We ran r2SCAN+rVV10 on C$_{14}$H$_{18}$Br$_{4}$GeN$_{2}$ (#12) and found that its density of states effective mass for electrons is 1.8 m_e, its effective density of states in the conduction band at room temperature is 6e+19 cm⁻³, its energy separation to the next conduction band is 0.84 eV, its valence-band hole effective mass is 1.7 m_e, its density-of-states mass m$_{d}$* for holes is 4.4 m_e and its effective density of states at the valence band edge at room temperature is 2.3e+20 cm⁻³. When C$_{16}$H$_{2}$Br$_{2}$F$_{10}$N$_{4}$ (#2) is calculated with r2SCAN+rVV10, the density of states effective mass for electrons is 12 m_e, the effective density of states in the conduction band at room temperature is 1e+21 cm⁻³, the energy separation to the next conduction band is 1.01 eV, the valence-band hole effective mass is 3.0 m_e, the density-of-states mass m$_{d}$* for holes is 5.8 m_e and the effective density of states at the valence band edge at room temperature is 3.5e+20 cm⁻³. We ran DFT-r2SCAN on Ba2LaO6Ru (R-3, #148) and found that its density of states effective mass for electrons is 1.8 m_e, its effective density of states in the conduction band at room temperature is 6.1e+19 cm⁻³, its ΔE to next CB (same spin) is 0.39 eV, its valence-band hole effective mass is 3.2 m_e, its density-of-states mass m$_{d}$* for holes is 4.1 m_e and its effective density of states at the valence band edge at room temperature is 2.1e+20 cm⁻³. We ran r2SCAN+rVV10 on SnH2I2 (C2/m) and found that its density of states effective mass for electrons is 0.97 m_e, its effective density of states in the conduction band at room temperature is 2.4e+19 cm⁻³, its energy separation to the next conduction band is 1.06 eV, its valence-band hole effective mass is 0.74 m_e, its density-of-states mass m$_{d}$* for holes is 1.2 m_e and its effective density of states at the valence band edge at room temperature is 3.4e+19 cm⁻³. When NaH$_{2}$PO$_{4}$·2H$_{2}$O (#19) is calculated with DFT-r2SCAN, the density of states effective mass for electrons is 0.53 m_e, the effective density of states in the conduction band at room temperature is 9.8e+18 cm⁻³, the energy separation to the next conduction band is 1.05 eV, the valence-band hole effective mass is 24 m_e, the density-of-states mass m$_{d}$* for holes is 15 m_e and the effective density of states at the valence band edge at room temperature is 1.5e+21 cm⁻³. When TlPuO3 (Fd-3m) is calculated with DFT-r2SCAN, the density of states effective mass for electrons is 0.35 m_e, the effective density of states in the conduction band at room temperature is 5.3e+18 cm⁻³, the ΔE to next CB (same spin) is 0.23 eV, the energy distance to the bottom of the conduction band of opposite spin is 0.08 eV, the valence-band hole effective mass is 5.5 m_e and the density-of-states mass m$_{d}$* for holes is 6.1 m_e. We ran DFT-r2SCAN on the actinium copper osmium oxide AcCuOsO$_{6}$ (#1) and found that its density of states effective mass for electrons is 4.5 m_e, its effective density of states in the conduction band at room temperature is 2.4e+20 cm⁻³, its ΔE to next CB (same spin) is 0.06 eV, its valence-band hole effective mass is 11 m_e, its density-of-states mass m$_{d}$* for holes is 9.9 m_e and its effective density of states at the valence band edge at room temperature is 7.8e+20 cm⁻³. We ran r2SCAN+rVV10 on C15H13Cl2N5Zn (C2/c) and found that its density of states effective mass for electrons is 9.4 m_e, its effective density of states in the conduction band at room temperature is 7.3e+20 cm⁻³, its energy separation to the next conduction band is 0.00 eV, its valence-band hole effective mass is 6.3 m_e, its density-of-states mass m$_{d}$* for holes is 7.2 m_e and its effective density of states at the valence band edge at room temperature is 4.9e+20 cm⁻³.